Calculated properties

r2SCAN+rVV10 gives the cesium chromium tin bromide Cs2CrSnBr6 (No. 123) a volume of 34 Å³/atom.
r²SCAN predicts that the Th-Au-Al compound ThAu2Al2 (No. 139) has a density of 11.10 g/cm³, an energy above competing phases of 27 meV/atom, a cohesive energy of 4.72 eV/atom and a states at Fermi level of 0.39 per eV per atom.